Computed values

Q: What does optB86b-vdW give for ScHfRhCo (F-43m)?
A: The density of states within about 0.2 eV of the Fermi level is 0.767 states/eV per atom, the mean Fermi velocity is 4.028 10⁵ m/s, the spin polarisation near the Fermi level is 0.79 % and the largest spin moment on one atom is 0.615 μB.

Task: estimate the r2SCAN meta-GGA result for the Ru12W(001) surface (Im-3) (10.7 Å film).
Answer: density of states within about 0.2 eV of the Fermi level 1.192 states/eV per atom

Q: What does AM05 give for Sb4SeTe5 (Imm2)?
A: The density of states within about 0.2 eV of the Fermi level is 0.628 states/eV per atom.

Task: estimate the GGA-PBEsol result for a (110) film of PdCuZnAl (about 11 Å thick, with Sn for the outermost Al).
Answer: density of states within about 0.2 eV of the Fermi level 0.299 states/eV per atom